Q: What does r²SCAN+rVV10 give for LaGaTe2 (Pmc21)?
A: The E$_{form}$ is -1.00 eV per atom.

Task: estimate the r²SCANh result for Ba$_{3}$BiSbO$_{8}$ (No. 160) (NSP calculation).
Answer: E$_{form}$ -2.11 eV per atom

Task: estimate the DFT-r2SCAN result for Rb$_{2}$Zn$_{3}$GeAs$_{4}$ (No. 21).
Answer: E$_{form}$ -0.41 eV per atom

Task: estimate the r²SCAN+rVV10 result for In$_{15}$Ge$_{16}$TcTe$_{48}$ (No. 5).
Answer: E$_{form}$ -0.25 eV per atom

Q: What does vdW-DF3-opt2 give for AsSe$_{2}$ (No. 5)?
A: The E$_{form}$ is -0.08 eV per atom.

Q: What does DFT-r2SCAN give for PbNiO3 (R3c)?
A: The E$_{form}$ is -1.08 eV per atom.

Q: What does HSE06+D3 give for CO (Pnma)?
A: The E$_{form}$ is -0.35 eV per atom.

Q: What does r²SCAN+rVV10 give for Ca$_{2}$ZnF$_{6}$ (No. 162)?
A: The E$_{form}$ is -3.59 eV per atom.

Task: estimate the DFT-r2SCAN result for pyrite-type ruthenium diselenide.
Answer: E$_{form}$ -0.53 eV per atom
Experimentally, RuSe2 (Pa-3) has a formation enthalpy of -38.6 kcal/mol (298 K).

Task: estimate the r²SCAN+U result for Sr$_{15}$Ni$_{16}$TaO$_{48}$ (No. 1).
Answer: E$_{form}$ -1.87 eV per atom

Task: estimate the HSE06+D3 result for Al$_{2}$SbAs (No. 122).
Answer: E$_{form}$ -0.35 eV per atom

Task: estimate the HSEsol result for Zn$_{15}$Sn$_{16}$BSb$_{32}$ (No. 81).
Answer: E$_{form}$ -0.06 eV per atom

Task: estimate the DFT-r2SCAN result for Ca$_{6}$Ga$_{7}$O$_{16}$ (No. 220).
Answer: E$_{form}$ -2.54 eV per atom

Task: estimate the DFT-r2SCAN result for MnAlSi (No. 107).
Answer: E$_{form}$ -0.29 eV per atom

Q: What does DFT-r2SCAN give for ScInTe3 (R3m)?
A: The E$_{form}$ is -0.93 eV per atom.

Task: estimate the DFT-r2SCAN result for Ta$_{2}$GaN (No. 194).
Answer: E$_{form}$ -0.71 eV per atom